Computed values

r2SCAN run on AlVO4 (I-4) finished: Al phonon band center = 473 cm⁻¹, V phonon band center = 442 cm⁻¹, O phonon band center = 444 cm⁻¹
r2SCAN run on CuAgAu2 (P4/mmm) finished: resistivity ρa at T = 300 K = 2.7 μΩ cm, ρ (I ∥ c) at 300 K = 3.7 μΩ cm